Simulation summary

When the aqueous cleavage of the Si-O bond of Si(OCH2CH3)3-OCH2CH3 by water (3 further explicit waters, in pure water, associative path) is calculated with LC-ωPBE-D3(BJ)/SMD//B3LYP-D4 (remark: this method missed its lab check; the change with temperature is unreliable), the log10 k (Eyring, per bond, k in s⁻¹, 80 °C, pure water) is -4.1 and the log10 k (Eyring, per bond, k in s⁻¹, 160 °C, pure water) is -2.8.

When the breaking of the silicon-silicon bond in Si(OH)2F-SiH3 (a molecular model of silicon) by the F⁻ ion in water (associative attack at 1 molar etchant, with 3 more water molecules included explicitly) is calculated with ωB97M-V/C-PCM//B3LYP-D4 (remark: this method missed its lab check; the change with temperature is unreliable), the per-bond log10 TST rate (rate in s⁻¹) for 1 M etchant at T = 80 °C is 5.6.

When the aqueous cleavage of the Si-N bond of Si(NH2)2-NH in the ring Si(NH2)2NH(SiH2NH)2 (a cluster model of silicon nitride) by HF2⁻ (3 further explicit waters, etchant at 1 mol/L, associative path) is calculated with PBE0-D3(BJ)/SMD//B3LYP-D4 (remark: this method missed its lab check; the change with temperature is unreliable; ωB97M-V's Si-N barriers are far below those from measured etch rates), the per-bond log10 TST rate (rate in s⁻¹) for 1 M etchant at T = 80 °C is 4.5.

When the aqueous Si(CH3)3-NHSiH3 + F⁻ reaction (Si–N cleavage, SiCN cluster model) (adduct-free direct pathway, 1 M etchant, 3 added explicit waters) is calculated with LC-ωPBE-D3(BJ)/SMD//B3LYP-D4 (remark: this method missed its lab check; the change with temperature is unreliable; ωB97M-V's Si-N barriers are far below those from measured etch rates), the per-bond log10 TST rate (rate in s⁻¹) for 1 M etchant at T = 80 °C is -5.0.

We ran LC-ωPBE-D3(BJ)/SMD//B3LYP-D4 on oxidative attack of aqueous HO2⁻ on the Si–H bond of Si(OH)F2-H (3 extra explicit H2O, [etchant] = 1 M, multistep oxidation pathway) (remark: this method missed its lab check; the change with temperature is unreliable) and found that its per-bond log10 TST rate (rate in s⁻¹) for 1 M etchant at T = 80 °C is -2.3.

We ran LC-ωPBE-D3(BJ)/SMD//B3LYP-D4 on the aqueous cleavage of the Ta-N bond of TaO(OH)2-NHTaO(OH)2 (a cluster model of the oxidised surface of a nitride of Ta) by HO2⁻ (keeping its O-O bond) (3 further explicit waters, etchant at 1 mol/L, a path on which the metal first binds the new group) (remark: this method missed its lab check; the change with temperature is unreliable; a lower path may exist; the metal has fewer neighbors than in many solids, so may react far more easily than its film; the metal may hold too few waters; ωB97M-V's barriers on metals are below measured ones; forms with a further bridge, which can be much lower, were left out) and found that its per-bond log10 TST rate (rate in s⁻¹) for 1 M etchant at T = 80 °C is 4.4.

We ran ωB97M-V/C-PCM//B3LYP-D4 on the aqueous oxidation of the Ge-Si bond of Ge(SiH3)(OH)2-SiH3 (a cluster model of SiGe) by H2O2 (6 further explicit waters, etchant at 1 mol/L, multistep oxidation) (remark: this method missed its lab check; the change with temperature is unreliable; ωB97M-V's barriers for Ge and SiGe are far above those from measured etch rates) and found that its per-bond log10 TST rate (rate in s⁻¹) for 1 M etchant at T = 80 °C is -1.9.

When the combined attack of HF and H3O⁺ on a Si(OSiH3)3-OH cluster representing SiO2 with Si–O bond rupture in aqueous medium (3 additional explicit water molecules, 1 M preassociated etchant, associative pathway) is calculated with LC-ωPBE-D3(BJ)/SMD//B3LYP-D4 (remark: this method missed its lab check; the change with temperature is unreliable), the lg(k/s⁻¹) per bond from Eyring theory at 80 °C and c(preassociated etchant) = 1 mol/L is -0.4.

We ran r2SCAN-D4/SMD//B3LYP-D4 on Ge–O bond cleavage in Ge(OH)3-OGe(OH)3 (a cluster model of GeO2) by H2O2 in aqueous solution with the reagent's O–O bond left intact (associative attack at 1 molar etchant, with 3 more water molecules included explicitly) (remark: this method missed its lab check; the change with temperature is unreliable) and found that its per-bond log10 TST rate (rate in s⁻¹) for 1 M etchant at T = 80 °C is 5.9.

When the aqueous cleavage of the Si-O bond of Si(OSi(OH)3)(OH)2-OSi(OH)3 (a cluster model of SiO2) by OH⁻ (associative attack at 1 molar etchant, with 3 more water molecules included explicitly) is calculated with ωB97M-V/C-PCM//B3LYP-D4 (remark: this method missed its lab check; the change with temperature is unreliable), the per-bond log10 TST rate (rate in s⁻¹) for 1 M etchant at T = 80 °C is 5.4.

We ran r2SCAN-D4/SMD//B3LYP-D4 on the aqueous cleavage of the B-N bond of B(OH)2-NHB(NH2)2 (a cluster model of boron nitride) by acid hydrolysis with H3O⁺ (associative attack at 1 molar etchant, with 3 more water molecules included explicitly) (remark: this method missed its lab check; the change with temperature is unreliable) and found that its per-bond log10 TST rate (rate in s⁻¹) for 1 M etchant at T = 80 °C is 6.0 and its per-bond log10 TST rate (rate in s⁻¹) for 1 M etchant at T = 160 °C is 5.7.

We ran r2SCAN-D4/SMD//B3LYP-D4 on the aqueous cleavage of the Si-O bond of Si(OH)2-O in the ring Si(OH)2O(Si(OH)2O)2 (a cluster model of strained SiO2) by H3PO4 (associative attack at 1 molar etchant, with 3 more water molecules included explicitly) (remark: this method missed its lab check; the change with temperature is unreliable) and found that its per-bond log10 TST rate (rate in s⁻¹) for 1 M etchant at T = 80 °C is 1.4 and its per-bond log10 TST rate (rate in s⁻¹) for 1 M etchant at T = 160 °C is 1.2.

We ran PBE0-D3(BJ)/SMD//B3LYP-D4 on the aqueous cleavage of the Sn-O bond of Sn(OH)3-OIn(OH)2(H2O) (a cluster model of an oxide of In, Ga, Zn or Sn, such as IGZO or ITO) by F⁻ (3 added explicit waters, c(etchant) = 1 mol/L, via initial addition of the new group to the metal) (remark: this method missed its lab check; the change with temperature is unreliable; the metal has fewer neighbors than in many solids, so may react far more easily than its film; the metal may hold too few waters; ωB97M-V's barriers on metals are below measured ones; forms with a further bridge, which can be much lower, were left out) and found that its per-bond log10 TST rate (rate in s⁻¹) for 1 M etchant at T = 80 °C is 7.3.

When the aqueous cleavage of the Si-N bond of Si(NH2)2-NH in the ring Si(NH2)2NH(SiH2NH)2 (a cluster model of silicon nitride) by H3PO4 (3 further explicit waters, etchant at 1 mol/L, associative path) is calculated with ωB97M-V/C-PCM//B3LYP-D4 (remark: this method missed its lab check; the change with temperature is unreliable; ωB97M-V's Si-N barriers are far below those from measured etch rates), the per-bond log10 TST rate (rate in s⁻¹) for 1 M etchant at T = 80 °C is 9.3 and the per-bond log10 TST rate (rate in s⁻¹) for 1 M etchant at T = 160 °C is 8.0.

We ran PBE0-D3(BJ)/SMD//B3LYP-D4 on OH⁻-mediated Ge–Si bond scission in the SiGe model cluster Ge(SiH3)(OH)2-SiH3 in water (associative attack at 1 molar etchant, with 3 more water molecules included explicitly) (remark: this method missed its lab check; the change with temperature is unreliable; ωB97M-V's barriers for Ge and SiGe are far above those from measured etch rates) and found that its per-bond log10 TST rate (rate in s⁻¹) for 1 M etchant at T = 80 °C is 0.2.

We ran r2SCAN-D4/SMD//B3LYP-D4 on the aqueous cleavage of the Ge-Si bond of Ge(OSiH3)(SiH3)2-SiH3 (a cluster model of SiGe under its native oxide) by water (direct pathway with no adduct intermediate, in pure water, 3 extra water molecules treated explicitly) (remark: this method missed its lab check; the change with temperature is unreliable; ωB97M-V's barriers for Ge and SiGe are far above those from measured etch rates) and found that its log10 k (Eyring, per bond, k in s⁻¹, 80 °C, pure water) is -11.8 and its log10 k (Eyring, per bond, k in s⁻¹, 160 °C, pure water) is -8.7.